Relaxed structures from a DFT study of these cases:
- an O vacancy with added 2 F near the interface of HfO2 on Ge(001)
- an O vacancy near the interface of HfO2 on Ge(001)

They can include metastable forms and reference structures, such as a clean host or a free molecule. Learned potentials proposed many of the starting structures, and made any amorphous part.

A periodic cell (F2Ge88H4Hf37O85, charge -1, net moment 1 μB), relaxed in r2SCAN:
216
Lattice="11.3521 0 0 0 11.3521 0 -0.0988 -0.4446 27.7928" pbc="T T T"
Ge 11.088 8.758 0.432
Ge 0.313 2.436 0.492
Ge 8.165 5.506 0.491
Ge 5.866 7.931 0.503
Ge 2.647 0.055 0.587
Ge 5.1 3.215 0.626
Ge 3.282 4.977 0.697
Ge 8.768 11.268 0.691
Ge 9.834 6.995 1.654
Ge 7.073 9.761 1.721
Ge 4.202 1.362 1.921
Ge 4.211 6.871 1.948
Ge 1.295 9.891 1.947
Ge 1.451 4.05 1.974
Ge 6.935 4.071 1.998
Ge 10.077 1.362 2.078
Ge 11.287 5.585 3.156
Ge 2.773 8.401 3.245
Ge 8.49 8.38 3.231
Ge 5.657 11.202 3.191
Ge 8.485 2.731 3.34
Ge 5.648 5.56 3.447
Ge 2.783 2.638 3.457
Ge 0.007 11.227 3.511
Ge 1.359 6.96 4.649
Ge 7.072 1.237 4.679
Ge 9.911 4.204 4.699
Ge 7.093 7.011 4.748
Ge 4.23 9.815 4.671
Ge 4.216 4.11 4.801
Ge 9.864 9.766 4.756
Ge 1.416 1.281 4.898
Ge 5.682 2.672 6.135
Ge 2.775 5.574 6.12
Ge 5.641 8.409 6.126
Ge 11.326 8.356 6.124
Ge 8.466 11.219 6.141
Ge 11.315 2.766 6.164
Ge 8.511 5.6 6.158
Ge 2.859 11.198 6.204
Ge 9.898 1.307 7.543
Ge 7.098 4.126 7.535
Ge 4.194 6.992 7.542
Ge 4.281 1.286 7.596
Ge 1.394 4.179 7.576
Ge 9.933 6.984 7.605
Ge 1.389 9.774 7.555
Ge 7.065 9.808 7.553
Ge 5.63 5.54 8.913
Ge 11.309 11.207 8.946
Ge 8.535 2.743 8.976
Ge 2.849 2.759 8.955
Ge -0.006 5.57 9.022
Ge 2.789 8.396 9.004
Ge 8.527 8.457 8.983
Ge 5.67 11.184 8.991
Ge 7.146 1.241 10.314
Ge 1.401 1.305 10.282
Ge 7.051 7.003 10.266
Ge 9.965 4.14 10.445
Ge 4.247 4.17 10.423
Ge 4.22 9.809 10.426
Ge 1.354 7.025 10.456
Ge 9.925 9.854 10.495
Ge 5.735 2.623 11.676
Ge 8.479 5.665 11.693
Ge 2.802 -0.027 11.753
Ge 0.093 2.663 11.812
Ge 2.802 5.64 11.837
Ge 5.677 8.345 11.771
Ge 8.517 -0.042 11.908
Ge -0.024 8.442 11.971
Ge 7.185 4.081 12.985
Ge 4.25 1.346 13.17
Ge 1.461 4.137 13.239
Ge 7.087 9.741 13.182
Ge 9.997 1.374 13.344
Ge 4.338 6.954 13.29
Ge 9.797 6.989 13.313
Ge 1.471 9.967 13.273
F 9.981 9.818 14.104
Ge 5.33 4.906 14.268
Ge 9.061 3.352 14.418
Ge 10.871 5.067 14.387
Ge 3.439 3.263 14.511
Ge 5.462 11.014 14.47
Ge 3.059 8.678 14.564
Ge 11.14 11.062 14.755
O 6.597 7.602 15.117
Ge 8.371 7.664 15.282
O 4.239 9.949 15.352
H 6.186 0.443 15.578
F 1.437 1.435 15.705
O 1.937 7.951 15.686
H 11.29 5.276 15.83
O 6.155 5.07 15.865
O 8.549 3.164 16.109
O 8.65 9.105 16.227
O 3.429 2.987 16.251
O 8.856 6.328 16.395
O 10.926 10.981 16.466
O 3.642 5.775 16.63
Hf 5.495 6.951 16.719
Hf 7.411 4.228 17.326
O 4.016 8.157 17.301
O 2.236 10.71 17.403
O 4.321 0.868 17.548
Hf 2.367 1.453 17.488
Hf 2.118 7.072 17.507
O 11.234 8.197 17.534
O 8.229 0.527 17.631
O 5.77 3.084 17.611
Hf 4.156 10.114 17.716
O 6.145 10.53 17.737
O 0.529 5.716 17.778
Hf 4.003 4.246 17.895
O 6.685 8.039 17.87
Hf 8.052 9.741 17.989
Hf 6.36 1.222 18.147
Hf 10.05 6.695 18.061
Hf 0.453 10.017 18.121
O 2.163 3.315 18.294
O 5.835 5.651 18.351
O 0.537 1.046 18.606
Hf 9.823 1.424 18.6
O 8.454 5.323 18.634
O 8.018 2.742 18.893
O 10.503 3.399 18.911
O 2.827 5.658 19.039
O 1.986 8.433 18.967
O 9.89 10.531 18.959
O 8.824 7.972 19.066
Hf 0.832 4.426 19.366
Hf 7.126 6.877 19.515
O 4.148 9.968 19.712
O 2.943 1.126 19.93
O 5.814 0.942 20.015
O 4.304 3.744 20.02
O 7.61 10.249 20.049
O 10.424 5.927 20.07
O 0.838 10.314 20.101
Hf 9.018 4.091 20.312
O 9.97 1.29 20.61
O 6.042 8.143 20.582
Hf 1.165 0.904 20.763
O 1.242 2.95 20.839
Hf 2.501 9.154 20.816
Hf 5.813 10.3 20.911
Hf 3.4 5.416 21.001
O 7.721 5.521 21.014
Hf 9.374 10.441 21.039
Hf 4.442 2.044 21.051
O 1.252 5.481 21.146
O 3.354 7.37 21.333
O 5.219 5.72 21.787
O 8.01 3.088 21.891
O 10.386 3.883 21.855
Hf 10.985 6.706 21.923
O 9.474 8.583 21.881
O 0.878 8.295 22.104
O 1.996 10.858 22.146
O 4.158 9.549 22.18
O 10.79 -0.232 22.402
O 8.2 0.236 22.373
O 5.365 0.4 22.42
Hf 5.161 7.718 22.403
O 3.142 1.77 22.575
Hf 6.773 4.59 22.602
Hf 9.568 1.88 22.711
O 5.321 3.173 22.694
Hf 0.942 3.862 22.664
O 2.962 4.417 22.707
O 6.728 9.339 22.718
O 9.456 6.4 23.262
O 6.797 6.799 23.346
O 0.287 1.998 23.359
Hf 0.568 9.834 23.442
Hf 3.592 -0.099 23.466
O 0.511 5.69 23.565
Hf 8.355 8.191 23.627
Hf 6.766 -0.165 23.929
Hf 3.822 3.263 24.111
O 4.598 7.468 24.34
O 9.44 3.346 24.382
O 10.321 8.973 24.447
O 2.407 9.806 24.365
O 9.315 0.882 24.594
O 7.28 4.666 24.565
O 1.727 3.648 24.739
O 4.994 10.444 24.745
O 7.961 9.842 24.926
O 3.034 1.387 25.013
O 6.779 1.606 24.962
Hf 9.283 5.366 24.998
O 0.29 -0.209 25.142
O 4.726 4.732 25.108
Hf 1.04 1.687 25.25
Hf 6.051 6.281 25.283
Hf 1.343 5.67 25.493
O 8.132 6.999 25.46
Hf 3.628 8.79 25.601
Hf 9.738 10.539 25.602
O 2.159 7.437 25.724
Hf 8.412 2.292 25.764
O 10.877 5.697 26.165
O 10.973 2.335 26.65
O 5.222 7.805 26.668
O 8.542 4.108 26.872
H 0.325 7.98 26.912
O 8.557 0.491 27.017
H 5.455 2.364 27.01
O 2.366 4.883 27.018
O 3.308 9.909 27.245
O 1.498 0.884 27.563
O 6.694 6.048 27.592
O 9.866 9.685 27.594

A periodic cell (F2Ge88H4Hf37O85), relaxed in HSE06:
216
Lattice="11.3521 0 0 0 11.3521 0 -0.0988 -0.4446 27.7928" pbc="T T T"
Ge 0.305 2.399 0.498
Ge 8.151 5.488 0.502
Ge 5.857 7.909 0.513
Ge 11.101 8.721 0.471
Ge 2.63 0.036 0.596
Ge 5.087 3.21 0.644
Ge 3.264 4.967 0.688
Ge 8.803 11.207 0.694
Ge 9.825 6.969 1.682
Ge 7.079 9.737 1.731
Ge 4.196 1.346 1.925
Ge 1.441 4.031 1.972
Ge 6.927 4.058 2.019
Ge 4.202 6.851 1.962
Ge 1.298 9.875 1.982
Ge 10.076 1.33 2.095
Ge 11.289 5.566 3.173
Ge 5.663 11.194 3.195
Ge 2.78 8.386 3.271
Ge 8.492 8.367 3.255
Ge 8.487 2.714 3.351
Ge 2.784 2.629 3.462
Ge 5.644 5.549 3.465
Ge 0.015 11.218 3.543
Ge 7.075 1.227 4.696
Ge 9.915 4.188 4.714
Ge 1.364 6.941 4.671
Ge 4.24 9.812 4.685
Ge 4.215 4.098 4.82
Ge 7.09 7.006 4.767
Ge 9.873 9.751 4.782
Ge 1.425 1.281 4.921
Ge 5.645 8.411 6.146
Ge 5.689 2.667 6.155
Ge 11.327 2.766 6.187
Ge 2.784 5.565 6.151
Ge 8.521 5.6 6.166
Ge -0.009 8.344 6.153
Ge 2.873 11.196 6.223
Ge 8.472 11.21 6.16
Ge 7.104 4.141 7.543
Ge 4.289 1.284 7.622
Ge 9.913 1.296 7.554
Ge 1.4 4.177 7.614
Ge 4.202 7.001 7.567
Ge 9.942 6.974 7.628
Ge 1.416 9.764 7.585
Ge 7.072 9.802 7.578
Ge 5.648 5.566 8.932
Ge 2.858 2.753 8.988
Ge 8.568 2.772 8.96
Ge 8.534 8.445 9.005
Ge -0.029 11.193 8.963
Ge 5.677 11.178 9.016
Ge 0.01 5.584 9.062
Ge 2.818 8.401 9.062
Ge 1.421 1.268 10.307
Ge 7.153 1.298 10.271
Ge 7.08 7.001 10.322
Ge 4.248 4.213 10.423
Ge 9.984 4.137 10.469
Ge 1.358 7.05 10.517
Ge 4.262 9.806 10.498
Ge 9.939 9.832 10.514
Ge 5.747 2.679 11.633
Ge 8.508 5.649 11.739
Ge 2.788 -0.071 11.811
Ge 8.536 0.021 11.826
Ge 0.11 2.643 11.81
Ge 2.812 5.654 11.883
Ge 5.707 8.317 11.868
Ge -0.019 8.463 12.06
Ge 7.199 4.061 13.008
Ge 4.247 1.421 13.087
Ge 6.988 10 13.138
Ge 1.479 4.103 13.248
Ge 10.012 1.338 13.332
Ge 9.875 6.902 13.371
Ge 4.309 6.968 13.379
Ge 1.56 9.87 13.414
F 8.355 9.482 14.206
Ge 5.31 4.871 14.259
Ge 9.06 3.289 14.447
Ge 10.905 4.971 14.423
Ge 5.4 -0.115 14.517
Ge 3.424 3.232 14.519
Ge 0.149 0.022 14.821
Ge 3.145 8.622 14.886
O 6.741 7.571 15.18
O 4.077 10.313 15.275
Ge 8.483 7.443 15.359
H 6.217 0.646 15.579
F 1.257 1.337 15.595
O 1.755 7.867 15.718
O 6.101 5.018 15.876
H -0.041 5.184 15.87
O 8.519 3.033 16.117
O 3.366 2.893 16.257
O 10.829 10.849 16.315
O 8.78 5.977 16.399
O 4.105 8.316 16.543
O 3.603 5.815 16.686
Hf 5.512 6.893 16.659
O 9.064 8.489 16.694
Hf 7.435 4.195 17.304
O 2.162 10.724 17.321
Hf 1.98 7.02 17.532
O 4.291 0.769 17.608
O 5.749 3.039 17.584
O 8.187 0.431 17.661
Hf 2.388 1.418 17.667
Hf 4.06 10.022 17.723
O 6.1 10.451 17.659
O 0.376 5.696 17.754
Hf 3.981 4.235 17.874
O 6.559 7.994 17.924
O 0.109 8.128 18.025
Hf 0.34 10.097 18.036
Hf 6.307 1.158 18.121
Hf 9.897 6.769 18.067
Hf 7.964 9.642 18.064
O 2.09 3.335 18.244
O 5.746 5.609 18.355
O 0.426 1.01 18.561
Hf 9.713 1.429 18.641
O 8.371 5.326 18.685
O 2.684 8.456 18.74
O 7.984 2.721 18.886
O 10.427 3.38 18.911
O 2.711 5.619 19.037
O 9.871 10.493 19.012
O 8.67 7.918 19.226
Hf 0.758 4.409 19.336
Hf 6.984 6.798 19.593
O 4.22 10.118 19.75
O 2.837 1.181 19.801
O 1.061 10.259 19.916
O 5.799 0.97 20.021
O 4.236 3.736 19.979
O 7.569 10.266 20.007
O 10.366 5.911 20.07
Hf 8.986 4.103 20.324
O 9.916 1.295 20.634
O 5.999 8.18 20.608
Hf 2.628 9.161 20.731
Hf 1.045 0.83 20.756
O 1.148 2.884 20.808
Hf 4.386 2.044 21.007
Hf 3.354 5.412 20.972
Hf 5.824 10.331 20.971
O 1.205 5.435 21.12
O 7.703 5.512 21.066
Hf 9.3 10.414 21.088
O 3.329 7.355 21.351
O 5.216 5.731 21.693
O 7.971 3.094 21.909
O 10.34 3.889 21.872
Hf 10.962 6.681 21.915
O 9.439 8.586 21.917
O 0.857 8.27 22.007
O 2.033 10.829 22.077
O 10.914 -0.304 22.199
O 4.173 9.538 22.172
O 8.208 0.215 22.414
Hf 5.14 7.703 22.415
O 5.362 0.404 22.464
O 3.112 1.738 22.525
O 5.274 3.16 22.632
Hf 0.914 3.836 22.626
O 2.935 4.381 22.647
Hf 6.72 4.583 22.614
Hf 9.508 1.931 22.73
O 6.73 9.332 22.753
O 0.24 1.981 23.328
O 9.456 6.399 23.292
O 6.762 6.783 23.346
Hf 0.596 9.77 23.366
Hf 3.575 -0.116 23.456
O 0.527 5.677 23.535
Hf 8.343 8.171 23.655
Hf 6.735 -0.199 23.996
Hf 3.783 3.242 24.066
O 4.582 7.459 24.349
O 2.416 9.743 24.303
O 9.412 3.333 24.4
O 10.337 8.973 24.407
O 9.383 0.868 24.599
O 7.254 4.673 24.562
O 1.705 3.621 24.695
O 4.969 10.438 24.762
O 7.988 9.835 24.947
O 3 1.369 24.965
O 6.845 1.562 25.017
O 4.708 4.716 25.019
Hf 9.243 5.349 25.012
O 0.326 -0.242 25.068
Hf 1.002 1.663 25.213
Hf 6.027 6.266 25.286
Hf 1.329 5.643 25.476
O 8.097 6.992 25.462
Hf 3.592 8.759 25.615
Hf 9.785 10.511 25.594
O 2.13 7.414 25.724
Hf 8.482 2.236 25.822
O 10.865 5.665 26.139
O 10.951 2.278 26.652
O 5.189 7.775 26.685
O 8.532 4.088 26.884
O 8.605 0.435 27.028
H 5.446 2.365 27.027
O 2.377 4.85 26.988
H 0.365 7.908 26.974
O 3.26 9.899 27.232
O 1.474 0.847 27.573
O 6.69 6.037 27.604
O 9.903 9.641 27.594

A periodic cell (F2Ge88H4Hf37O85, charge -1, net moment 1 μB), relaxed in HSE06:
216
Lattice="11.3521 0 0 0 11.3521 0 -0.0988 -0.4446 27.7928" pbc="T T T"
Ge 0.32 2.417 0.508
Ge 8.16 5.503 0.495
Ge 5.865 7.927 0.506
Ge 11.087 8.741 0.451
Ge 2.647 0.042 0.594
Ge 5.087 3.214 0.641
Ge 3.273 4.978 0.706
Ge 8.783 11.239 0.694
Ge 9.829 6.98 1.67
Ge 7.075 9.751 1.73
Ge 4.198 1.353 1.93
Ge 1.449 4.039 1.986
Ge 6.932 4.066 2.004
Ge 4.215 6.864 1.958
Ge 1.297 9.88 1.96
Ge 10.079 1.345 2.088
Ge 11.284 5.574 3.165
Ge 8.487 8.369 3.242
Ge 5.659 11.195 3.195
Ge 8.484 2.722 3.341
Ge 2.775 8.391 3.254
Ge 2.783 2.629 3.466
Ge 5.648 5.552 3.455
Ge 0.01 11.216 3.524
Ge 7.072 1.23 4.682
Ge 9.908 4.194 4.705
Ge 1.358 6.95 4.653
Ge 4.231 9.808 4.675
Ge 4.216 4.102 4.808
Ge 7.091 7.003 4.759
Ge 9.863 9.756 4.763
Ge 1.416 1.274 4.909
Ge 5.683 2.663 6.139
Ge 2.773 5.566 6.125
Ge 11.325 8.345 6.128
Ge 5.639 8.402 6.132
Ge 8.465 11.213 6.145
Ge 11.312 2.759 6.17
Ge 8.511 5.591 6.165
Ge 2.863 11.19 6.21
Ge 9.896 1.301 7.547
Ge 7.097 4.117 7.539
Ge 4.192 6.985 7.546
Ge 4.282 1.28 7.602
Ge 1.393 4.172 7.58
Ge 9.933 6.975 7.61
Ge 1.388 9.766 7.556
Ge 7.063 9.802 7.555
Ge 5.628 5.531 8.912
Ge 11.308 11.199 8.945
Ge 8.536 2.739 8.983
Ge 2.849 2.754 8.958
Ge -0.006 5.562 9.027
Ge 2.786 8.389 9.007
Ge 8.526 8.451 8.982
Ge 5.67 11.177 8.995
Ge 7.145 1.236 10.316
Ge 1.398 1.299 10.28
Ge 7.05 6.994 10.26
Ge 4.246 4.165 10.427
Ge 4.217 9.804 10.428
Ge 9.964 4.136 10.453
Ge 1.353 7.019 10.459
Ge 9.923 9.848 10.493
Ge 5.733 2.619 11.675
Ge 8.48 5.666 11.695
Ge 2.8 -0.03 11.752
Ge 0.093 2.657 11.813
Ge 2.804 5.635 11.841
Ge 5.673 8.333 11.762
Ge 8.52 -0.044 11.904
Ge -0.029 8.435 11.967
Ge 7.182 4.079 12.978
Ge 4.246 1.348 13.169
Ge 1.46 4.133 13.239
Ge 7.077 9.74 13.166
Ge 9.995 1.372 13.342
Ge 4.338 6.951 13.291
Ge 9.79 6.994 13.316
Ge 1.468 9.956 13.265
F 9.977 9.819 14.086
Ge 5.33 4.902 14.27
Ge 9.054 3.352 14.412
Ge 10.864 5.065 14.379
Ge 3.436 3.264 14.512
Ge 5.45 11.006 14.46
Ge 3.056 8.671 14.564
Ge 11.139 11.051 14.739
O 6.611 7.591 15.113
Ge 8.377 7.675 15.29
O 4.226 9.946 15.33
H 6.186 0.414 15.572
F 1.439 1.44 15.699
O 1.941 7.94 15.68
H 11.292 5.263 15.822
O 6.153 5.064 15.865
O 8.533 3.174 16.095
O 3.427 2.991 16.25
O 8.644 9.118 16.224
O 8.888 6.35 16.389
O 10.946 10.965 16.445
O 3.653 5.776 16.637
Hf 5.503 6.947 16.712
Hf 7.406 4.221 17.336
O 4.025 8.161 17.273
O 2.239 10.718 17.401
O 4.32 0.862 17.54
Hf 2.367 1.454 17.48
Hf 2.127 7.072 17.503
O 8.224 0.529 17.643
O 5.767 3.079 17.619
O 11.248 8.195 17.551
Hf 4.152 10.112 17.715
O 6.143 10.529 17.741
O 0.533 5.716 17.782
Hf 4.005 4.246 17.898
O 6.687 8.037 17.868
Hf 8.052 9.743 17.992
Hf 6.351 1.214 18.15
Hf 10.058 6.696 18.064
Hf 0.454 10.022 18.113
O 2.17 3.311 18.295
O 5.847 5.65 18.343
O 0.532 1.048 18.601
Hf 9.814 1.429 18.611
O 8.457 5.331 18.628
O 8.022 2.752 18.888
O 10.501 3.401 18.915
O 2.828 5.654 19.038
O 2.014 8.44 18.953
O 9.895 10.539 18.966
O 8.825 7.976 19.061
Hf 0.837 4.418 19.362
Hf 7.132 6.882 19.51
O 4.157 9.969 19.708
O 2.945 1.13 19.938
O 5.806 0.946 20.017
O 4.303 3.751 20.022
O 7.611 10.265 20.049
O 10.425 5.925 20.078
O 0.865 10.314 20.085
Hf 9.025 4.102 20.314
O 9.949 1.301 20.612
O 6.051 8.148 20.585
Hf 1.164 0.895 20.751
O 1.231 2.942 20.84
Hf 2.514 9.157 20.805
Hf 5.814 10.303 20.911
Hf 3.402 5.422 21.001
O 7.715 5.522 21.005
Hf 9.366 10.459 21.05
Hf 4.44 2.049 21.055
O 1.255 5.473 21.139
O 3.359 7.375 21.337
O 5.217 5.729 21.791
O 8.016 3.107 21.892
O 10.387 3.887 21.864
Hf 10.999 6.705 21.93
O 9.476 8.605 21.89
O 0.879 8.302 22.094
O 2.006 10.859 22.139
O 4.167 9.555 22.171
O 10.817 -0.214 22.374
O 8.214 0.249 22.395
O 5.369 0.402 22.423
Hf 5.166 7.725 22.401
O 3.154 1.771 22.583
Hf 6.769 4.6 22.596
Hf 9.568 1.899 22.72
O 5.325 3.176 22.692
Hf 0.948 3.864 22.66
O 2.965 4.407 22.694
O 6.734 9.351 22.719
O 9.472 6.413 23.272
O 6.8 6.813 23.34
O 0.281 2.018 23.376
Hf 0.576 9.844 23.428
Hf 3.596 -0.1 23.464
O 0.535 5.697 23.556
Hf 8.363 8.198 23.627
Hf 6.764 -0.168 23.935
Hf 3.822 3.268 24.107
O 4.61 7.484 24.342
O 9.423 3.349 24.394
O 10.332 8.988 24.438
O 2.413 9.801 24.355
O 9.352 0.889 24.61
O 7.273 4.69 24.553
O 1.736 3.655 24.738
O 4.993 10.453 24.746
O 7.978 9.852 24.921
O 3.03 1.395 25.01
O 6.812 1.589 24.988
Hf 9.267 5.37 25.001
O 0.306 -0.208 25.136
O 4.726 4.74 25.096
Hf 1.04 1.692 25.25
Hf 6.05 6.29 25.275
Hf 1.347 5.671 25.496
O 8.124 7.008 25.455
Hf 3.624 8.789 25.605
Hf 9.754 10.537 25.604
O 2.163 7.436 25.726
Hf 8.441 2.273 25.787
O 10.875 5.696 26.145
O 10.984 2.324 26.671
O 5.216 7.799 26.678
O 8.537 4.11 26.876
H 0.334 7.943 26.942
O 8.576 0.467 27.03
H 5.439 2.36 27.024
O 2.356 4.892 27.033
O 3.306 9.907 27.249
O 1.496 0.867 27.589
O 6.705 6.06 27.606
O 9.876 9.663 27.6

A periodic cell (F2Ge88H4Hf37O85, charge -2), relaxed in HSE06:
216
Lattice="11.3521 0 0 0 11.3521 0 -0.0988 -0.4446 27.7928" pbc="T T T"
Ge 0.318 2.423 0.507
Ge 8.159 5.506 0.493
Ge 5.865 7.932 0.505
Ge 11.086 8.748 0.453
Ge 2.646 0.046 0.594
Ge 5.084 3.223 0.643
Ge 3.27 4.986 0.708
Ge 8.782 11.247 0.691
Ge 9.825 6.988 1.671
Ge 7.071 9.76 1.727
Ge 4.195 1.359 1.93
Ge 1.445 4.046 1.985
Ge 6.93 4.075 2.007
Ge 4.213 6.873 1.958
Ge 1.294 9.888 1.964
Ge 10.076 1.353 2.087
Ge 11.281 5.582 3.168
Ge 8.482 8.381 3.24
Ge 5.657 11.204 3.199
Ge 8.482 2.729 3.345
Ge 2.774 8.4 3.258
Ge 2.78 2.638 3.467
Ge 5.646 5.562 3.459
Ge 0.006 11.226 3.528
Ge 7.068 1.24 4.688
Ge 9.904 4.203 4.708
Ge 1.355 6.96 4.657
Ge 4.228 9.818 4.681
Ge 4.212 4.112 4.811
Ge 7.086 7.018 4.76
Ge 9.857 9.766 4.765
Ge 1.412 1.285 4.913
Ge 5.679 2.676 6.146
Ge 2.772 5.578 6.131
Ge 5.636 8.416 6.141
Ge 11.319 8.355 6.131
Ge 11.308 2.769 6.177
Ge 8.506 5.604 6.164
Ge 2.856 11.201 6.215
Ge 8.459 11.221 6.152
Ge 7.092 4.138 7.543
Ge 4.28 1.287 7.606
Ge 9.889 1.31 7.556
Ge 1.39 4.183 7.587
Ge 4.188 6.998 7.556
Ge 9.928 6.984 7.615
Ge 1.378 9.776 7.559
Ge 7.061 9.812 7.57
Ge 5.629 5.552 8.929
Ge 2.845 2.763 8.962
Ge 8.527 2.757 8.982
Ge -0.009 5.574 9.035
Ge 2.781 8.408 9.01
Ge 8.524 8.454 8.997
Ge 5.664 11.191 9.007
Ge 11.293 11.198 8.956
Ge 1.386 1.307 10.277
Ge 7.148 1.258 10.317
Ge 7.026 7.032 10.293
Ge 4.237 4.181 10.432
Ge 4.213 9.806 10.436
Ge 9.956 4.149 10.46
Ge 1.342 7.042 10.466
Ge 9.894 9.87 10.518
Ge 2.805 -0.007 11.743
Ge 5.726 2.631 11.675
Ge 8.475 5.686 11.702
Ge 0.082 2.653 11.815
Ge 2.792 5.649 11.845
Ge 5.713 8.435 11.805
Ge 8.425 -0.078 11.923
Ge -0.041 8.454 11.986
Ge 7.184 4.087 12.979
Ge 4.284 1.318 13.179
Ge 1.48 4.106 13.235
Ge 9.967 1.336 13.306
Ge 4.353 6.972 13.259
Ge 9.822 6.956 13.344
Ge 7.268 9.571 13.341
Ge 1.485 9.976 13.265
F 10.052 9.776 14.151
Ge 5.325 4.916 14.26
Ge 9.059 3.321 14.394
Ge 10.886 5.013 14.374
Ge 5.516 10.947 14.407
Ge 3.462 3.24 14.49
Ge 3.07 8.674 14.556
Ge 11.159 11.073 14.747
O 6.593 7.532 15.155
Ge 8.368 7.654 15.259
O 4.238 9.94 15.334
H 6.148 0.443 15.538
F 1.444 1.438 15.686
O 1.95 7.953 15.683
H 11.284 5.212 15.825
O 6.11 5.038 15.884
O 8.533 3.158 16.084
O 3.429 2.991 16.241
O 8.671 9.049 16.268
O 8.852 6.309 16.392
O 10.954 10.998 16.462
O 3.635 5.773 16.643
Hf 5.486 6.933 16.735
Hf 7.418 4.228 17.308
O 4.011 8.152 17.304
O 2.242 10.713 17.405
O 4.321 0.869 17.546
Hf 2.372 1.452 17.464
Hf 2.116 7.071 17.493
O 11.245 8.189 17.535
O 8.235 0.515 17.639
O 5.782 3.079 17.625
Hf 4.167 10.115 17.672
O 6.152 10.528 17.738
O 0.522 5.71 17.777
Hf 4.009 4.235 17.886
O 6.672 8.037 17.89
Hf 10.043 6.691 18.039
Hf 8.054 9.725 17.993
Hf 6.364 1.213 18.134
Hf 0.453 10.014 18.106
O 2.173 3.3 18.293
O 5.84 5.643 18.359
O 0.544 1.047 18.609
Hf 9.821 1.42 18.597
O 8.453 5.318 18.635
O 8.037 2.738 18.881
O 10.509 3.393 18.91
O 2.817 5.638 19.039
O 1.984 8.417 18.964
O 9.899 10.528 18.968
O 8.825 7.96 19.069
Hf 0.841 4.421 19.354
Hf 7.131 6.872 19.512
O 4.153 9.956 19.683
O 5.814 0.941 20.005
O 2.957 1.122 19.953
O 4.306 3.746 20.021
O 10.427 5.916 20.071
O 0.866 10.311 20.081
O 7.613 10.254 20.055
Hf 9.027 4.09 20.303
O 9.953 1.293 20.606
O 6.052 8.143 20.59
Hf 1.167 0.896 20.738
O 1.239 2.942 20.84
Hf 2.515 9.154 20.788
Hf 5.803 10.296 20.888
Hf 4.45 2.045 21.048
Hf 3.403 5.417 20.994
O 7.724 5.515 21.011
Hf 9.368 10.458 21.044
O 1.255 5.471 21.141
O 3.36 7.37 21.334
O 5.22 5.725 21.788
O 8.017 3.099 21.89
O 10.389 3.876 21.861
Hf 10.997 6.702 21.918
O 9.478 8.603 21.889
O 0.878 8.297 22.091
O 2.005 10.859 22.135
O 4.168 9.554 22.159
O 10.814 -0.216 22.377
O 8.217 0.25 22.395
O 5.372 0.395 22.41
Hf 5.165 7.722 22.397
O 3.167 1.773 22.587
Hf 6.774 4.597 22.594
Hf 9.573 1.896 22.713
O 5.33 3.175 22.692
Hf 0.949 3.862 22.656
O 2.966 4.41 22.695
O 6.734 9.348 22.719
O 9.471 6.412 23.266
O 6.8 6.811 23.34
O 0.286 2.016 23.375
Hf 0.578 9.84 23.421
Hf 3.597 -0.102 23.453
O 0.529 5.693 23.554
Hf 8.364 8.199 23.622
Hf 6.765 -0.171 23.921
Hf 3.824 3.265 24.102
O 4.61 7.484 24.341
O 2.415 9.8 24.349
O 9.428 3.352 24.391
O 10.333 8.988 24.437
O 9.361 0.893 24.609
O 7.278 4.689 24.554
O 1.738 3.655 24.738
O 4.991 10.451 24.739
O 7.98 9.855 24.916
O 3.03 1.393 25.009
O 6.817 1.586 24.978
Hf 9.272 5.371 24.996
O 0.31 -0.212 25.136
O 4.73 4.739 25.093
Hf 1.042 1.69 25.249
Hf 6.052 6.29 25.273
Hf 1.347 5.671 25.491
O 8.128 7.008 25.452
Hf 3.626 8.792 25.6
Hf 9.757 10.539 25.6
O 2.164 7.437 25.718
Hf 8.442 2.276 25.78
O 10.877 5.698 26.144
O 10.985 2.327 26.667
O 5.216 7.803 26.675
O 8.538 4.11 26.876
H 0.336 7.95 26.945
O 8.577 0.472 27.025
H 5.435 2.373 27.024
O 2.359 4.9 27.03
O 3.3 9.909 27.245
O 1.494 0.87 27.587
O 6.704 6.063 27.601
O 9.876 9.669 27.597
